When the (10-10) surface of IrTe2 in P-3m1 (10.2 Å film) is calculated with SevenNet-0 (machine-learned potential), the surface energy is 0.4 J/m2.
When a WFeCo2P2(100) slab in Pmn2_1 (3.6 Å slab) is calculated with DFT (PBEsol), the surface energy is 2.5 J/m2.
We ran r2SCAN meta-GGA on an YTiSi(100) slab in P4/nmm (10.1 Å slab) (remark: doubtful: it includes the strain energy of another functional's geometry) and found that its surface energy is 1.7 J/m2.
When a CrB-type calcium monosilicide(001) slab in Cmcm (3.9 Å slab) is calculated with DFT (PBE), the surface energy is 0.8 J/m2.
When a TlBi(110) slab in F-43m (19.4 Å slab) is calculated with rVV10 (remark: doubtful: it includes the strain energy of another functional's geometry), the surface energy is 0.3 J/m2.
We ran rSCAN on the (111) face of Cu (copper) (12.6 Å slab) and found that its surface energy is 1.5 J/m2. In experiments on Cu (Fm-3m), the mean surface energy is 1.73 J/m² (at high temperature, in vacuum or inert gas, zero creep).
We ran DFT (PBE) on a cotunnite-type lead fluoride(010) slab (5.8 Å slab) (remark: doubtful: it includes the strain energy of another functional's geometry) and found that its surface energy is 0.4 J/m2.
We ran DFT (PBEsol) on an In2Ga2P3Bi(010) slab in Cm (10.2 Å slab) and found that its surface energy is 0.5 J/m2.
We ran DFT (PBEsol) on a zincblende boron antimonide(110) slab (9.2 Å slab) and found that its surface energy is 1.4 J/m2.
When a TiNbSi2(100) slab in Immm (5.4 Å slab) is calculated with DFT (PBEsol) (remark: doubtful: it includes the strain energy of another functional's geometry), the surface energy is 2.2 J/m2.
When a LiAuSn2(10-10) slab in P-3m1 (7.4 Å slab) is calculated with DFT-LDA, the surface energy is 0.7 J/m2.
When the (100) surface of LiFeAs in P4/nmm (7.5 Å film) is calculated with DFT-LDA (remark: doubtful: it includes the strain energy of another functional's geometry), the surface energy is 1.7 J/m2.
When a Pd2Au(001) slab in Cmcm (9.9 Å slab) is calculated with DFT (PBEsol), the surface energy is 1.7 J/m2.
We ran RPBE on a CdZn2S3(100) slab in I-4m2 (3.9 Å slab) (remark: doubtful: it includes the strain energy of another functional's geometry) and found that its surface energy is 0.3 J/m2.
When the (11-20) surface of TiNbC2 in R-3m (7.7 Å film) is calculated with PET-MAD-S 1.6 (machine-learned potential), the surface energy is 3.7 J/m2.
When a WMo2Si6(001) slab in C222 (19.7 Å slab) is calculated with r2SCAN meta-GGA, the surface energy is 2.0 J/m2.
When the (11-20) surface of Cs2O in R-3m (8.5 Å film) is calculated with r2SCAN meta-GGA (remark: doubtful: it includes the strain energy of another functional's geometry), the surface energy is 0.2 J/m2.
When the (100) surface of BaCaZr2O6 in Imm2 (8.8 Å film) is calculated with DFT (PBEsol), the surface energy is 1.2 J/m2.
When an YAlInN3(11-20) slab in P3m1 (6.5 Å slab) is calculated with DFT (PBEsol), the surface energy is 1.7 J/m2.
When a NaAgO2(100) slab in C2/m (8.4 Å slab) is calculated with DFT (PBEsol), the surface energy is 0.3 J/m2.
When a MnFePdNi(110) slab in P4mm (7.6 Å slab) is calculated with optB88-vdW (remark: doubtful: it includes the strain energy of another functional's geometry), the surface energy is 2.0 J/m2.
When the (111) surface of K2S in Fm-3m (17.2 Å film) is calculated with PW91 (remark: doubtful: it includes the strain energy of another functional's geometry), the surface energy is 0.2 J/m2.
We ran PBE+D3 on a thortveitite-type magnesium pyroarsenate(110) slab in C2/m (5.2 Å slab) (remark: doubtful: it includes the strain energy of another functional's geometry) and found that its surface energy is 0.9 J/m2.
We ran DFT (PBE) on the (11-20) surface of InAlN2 in P3m1 (9.9 Å film) (remark: doubtful: it includes the strain energy of another functional's geometry) and found that its surface energy is 1.3 J/m2.